RPBE//rev-vdW-DF2 predicts that a (311) slab of PtAl2 (#225) (outer planes as cut: Al/Al/Pt/Al at depths of 0.0/0.9/1.3/1.8 Å) (remark: not checked against measurements) has a surface formation energy (at mid-range chemical potentials) of 1.32 J m-2.
RPBE//rev-vdW-DF2 predicts that SiI2 adsorbate on NbSi2(10-12), Si-terminated (remark: the same calculation in rev-vdW-DF2 missed its lab check; the surface itself rearranges; some starts fell apart, so it may be short-lived) has a binding energy to the surface (negative if bound) of -1.46 eV and a formation energy E_f with respect to gaseous HI, SiH4 and H2 of -1.49 eV.
ωB97M-V without VV10//ωB97X-D3(BJ) predicts that gaseous GeMe3I (name: iodotrimethylgermane) has an electric dipole moment of 2.88 D.
r2SCAN+rVV10 gives wurtzite Al0.75Sc0.25N doped with 8.33% La on the cation sites ((0001) film at +1% biaxial strain, one quasi-random Al32Sc12La4N48 cell) a CN_eff(Al) of 3.9, an average bond length of Al of 1.920 Å, a CN_eff(La) of 4.1, an average bond length of La of 2.336 Å, a CN_eff(Sc) of 4.0 and an average bond length of Sc of 2.103 Å.
rev-vdW-DF2 gives a single Ni atom adsorbed on monolayer MoS2 (unreacted with the surface) (remark: the same calculation in r2SCAN+rVV10 missed its lab check; the program warned about an electronic state) an adsorption energy relative to the isolated gas-phase atom (positive = exothermic) of 3.42 eV.
DFT (r2SCAN) gives an In atom (bonded to 5 O; to 6 O without the defect; 3.43 Å from the defect) at an O vacancy holding two H (charge 0; as two H on metals; the missing O was bonded to 1 In, 1 Ga and 2 Zn; nearest metals Ga at 1.9 Å, Zn at 2.1 Å, Zn at 3.1 Å, In at 3.3 Å and In at 3.4 Å) in a-InGaZnO4 obtained at a quenching rate of 270 K ps⁻¹ (remark: not checked against measurements; a learned potential made the glass; includes a lasting rearrangement of the glass; with the core hole its sign may differ) an In 1s BE shift (initial state only) vs. mean In BE of the defect-free film of -0.02 eV and an initial-state chemical shift of the In 1s XPS binding energy from the same atom's defect-free value of 0.03 eV.
ωB97M-V//ωB97X-D3(BJ) gives gaseous Hf(NMe2)2(OiPr)⁺ (cation of: bis(dimethylamido)(isopropoxo)hafnium) a ground-state 2S + 1 value of 1.
DFT (r2SCAN) predicts that a Zn atom (bonded to 4 O and 1 H; to 5 O without the defect; 2.07 Å from the defect) at an O vacancy holding one H (charge +1; as H on metal; the missing O was bonded to 1 In, 1 Ga and 1 Zn; nearest metals Ga at 1.7 Å, Zn at 2.1 Å, In at 2.1 Å, In at 3.6 Å and In at 3.8 Å) in amorphous In-Ga-Zn-O (In:Ga:Zn = 2:1:1) (remark: not checked against measurements; a learned potential made the glass; without the cell's charged background, about 0.2 eV higher per unit of positive charge; with the core hole its sign may differ) has a Zn 1s BE shift (initial state only) vs. mean Zn BE of the defect-free film of 0.55 eV and an initial-state chemical shift of the Zn 1s XPS binding energy from the same atom's defect-free value of 0.84 eV.
transition-state theory on r2SCAN+rVV10 gives the reaction Ru(CO)3(dmbd·H)* + H2 → RuH(CO)3* + dmbd·H2 on methylated amorphous SiO2 (a model of SiOCH), with 2.8 Si-CH3 and 1.4 OH per nm², carrying the product of O-H* + Ru(dmbd)(CO)3 → O-Ru(CO)3(dmbd·H)* (1.45 nm² cell, gas at 10 Pa) (remark: not checked against measurements; a higher saddle may lie on the way; one patch of a glass that a learned potential made; the slab may have a lower form) a kB T² d ln k/dT for the reaction from the adsorbed state at 250 °C of 1.02 eV, a log10 of the pre-exponential factor for the reaction from the adsorbed state in s⁻¹ at 250 °C of 11.5, a log10 of the surface reaction rate constant relative to the adsorbed state, k in s⁻¹, T = 250 °C of 1.6, a common logarithm of the rate coefficient for the reverse process (per second) at 250 °C of 4.7 and a log10 of the reactive sticking probability at 250 °C of -11.2.
B2GP-PLYP-D3(BJ)//ωB97X-D3(BJ) predicts that gaseous RuI2 (name: ruthenium diiodide) (remark: not checked against measurements; a ground state's spin is unsure) has an adiabatic ionization energy of 8.59 eV.
harmonic transition-state theory on r2SCAN+rVV10//rev-vdW-DF2 predicts that the reaction Ru(acac)2(CO)2* → Ru(acac)2(CO)* + CO* on Ru(0001) precovered with 5.7 NH per nm² (1.59 nm² cell, acac: acetylacetonate) (remark: the same calculation in rev-vdW-DF2 missed its lab check on clean surfaces' barriers; any barrier to entering the layer is left out; may be too fast, as any rise to the separated fragments isn't counted) has a log10(sr) at 300 °C, with sr the reactive sticking coefficient without blocking by the layer of 0.0.
LAK on r2SCAN geometries predicts that Zn-site-doped InGaZnO4 (R3m, Ge/(Ge + Zn) = 6.25 at.%, N_Ge = 7.7×10²⁰ cm⁻³) (crystal with Ga and Zn in separate layers, periodic array of neutral dopants, at the undoped r2SCAN lattice, no spin-orbit coupling) (remark: the same calculation in HSE06 missed its lab check) has a theoretical shift in band-gap energy when the undoped host is given as many electrons, balanced by a uniform positive background charge of 0.020 eV, an optical band gap widening (undoped host, same electron concentration, jellium background) of 1.433 eV, a m*_opt (undoped host + jellium, same electron concentration) of 0.496 mₑ and an unscreened ħω_p (undoped host, same electron count, jellium background) of 2.06 eV.